Simulation summary

Within LDA, Cs3RbMg4P4 in I4mm (remark: doubtful: the result may owe much to the strain of another method's geometry) is found to have a mean electron effective mass of 0.16 electron masses.
Within PBEsol, K$_2$TeI$_4$ in I4/mmm, no. 139 is found to have a mean electron effective mass of 0.42 electron masses.
ordered Cd$_{0.75}$Hg$_{0.25}$S$_{0.75}$Se$_{0.25}$ in Cm, no. 8 was studied in HSEsol, where its mean electron effective mass equals 0.11 electron masses.
A two-dimensional crystal of In$_2$SiS$_2$Se in P$\bar{1}$, no. 2 (2-layer) was studied in rVV10, where its mean electron effective mass equals 0.55 electron masses.
Cs2Ag4BrCl5 in Amm2 was studied in r²SCAN, where its mean electron effective mass equals 0.45 electron masses.
Within LDA, MgCd$_2$Cl$_6$ in C2/m, no. 12 is found to have a mean electron effective mass of 0.39 electron masses.
Within r²SCAN, YScCSe in R3m, no. 160 is found to have a mean electron effective mass of 0.32 electron masses.
InGa3Al8As12 in Cm was studied in PBEsol+D3(BJ) (remark: doubtful), where its mean electron effective mass equals 0.32 electron masses.
SiSbTe3 in R-3 was studied in rev-vdW-DF2, where its mean electron effective mass equals 0.10 electron masses.
YMn3Al4O12 in Im-3 was studied in PBEsol (remark: not the ground state), where its mean electron effective mass equals 1.63 electron masses.
KLiPdCl6 in P312 was studied in rSCAN (remark: doubtful), where its mean electron effective mass equals 5.93 electron masses.
Within PBEsol, ordered CsK$_{0.5}$Rb$_{0.5}$HgTe in P4$_2$22, no. 93 is found to have a mean electron effective mass of 0.49 electron masses.
GaAl$_2$In$_2$BP$_6$ in Cm, no. 8 was studied in r²SCAN, where its mean electron effective mass equals 0.42 electron masses.
Within HSE06, Li$_4$Ge$_2$S$_5$O in Cm, no. 8 is found to have a mean electron effective mass of 0.41 electron masses.
BaAg2HfSe4 in I222 was studied in LDA, where its mean electron effective mass equals 0.48 electron masses.
Within LDA, ordered Cs$_{0.2}$Rb$_{0.8}$I in R$\bar{3}$m, no. 166 is found to have a mean electron effective mass of 0.32 electron masses.